Simulation summary

amorphous SiO2 surface at a coverage of 4.1 Si-CH3 groups per nm², intact adsorbed ZrCp(NMe2)3, θ = 0.69 nm⁻²
functional: r²SCAN on r²SCAN+rVV10 geometries
remark: one small patch, and a learned potential made the glass
shift of the vacuum level by the adsorbate (relative to the adsorbate-free surface): 0.14 eV

a-InGaZnO4 obtained at a quenching rate of 270 K ps⁻¹, O atom (bonded to 2 In and 1 Ga; 3.30 Å from the defect) at interstitial H (charge +1; as a hydroxyl; nearest metals Zn at 2.4 Å, Zn at 2.5 Å, Ga at 2.6 Å, In at 2.8 Å and Zn at 2.8 Å)
functional: LAK on r²SCAN geometries
remark: such values missed their lab check; a learned potential made the glass; includes a lasting rearrangement of the glass
quadrupole coupling C_Q of ¹⁷O: 4.72 MHz